Calculated properties

compound & system & theory & remark & Ti 2p3/2 core-level shift with respect to the substrate line [eV] & initial-state contribution to the Ti 2p3/2 core-level shift relative to the substrate peak [eV] & final-state term of ΔE$_{B}$(Ti 2p3/2) relative to the substrate peak [eV] \\
\hline
TiN(111), with a full layer of O in the places of the next N, and H on one O in three & surface Ti atom (bonded to 3 O, and to 2 F of the adsorbate; 1.0 Å above the adsorbate-free surface's top heavy atom) beside reacted XeF2 (split into Xe (with no bond to the surface) and 2 × F (on Ti)), coverage 1.08 per nm² & r2SCAN ΔSCF on r2SCAN+rVV10 geometries & its lab check passed, but had no case like this; an idealized termination; other products may be lower & 1.76 & 1.76 & 0.00 \\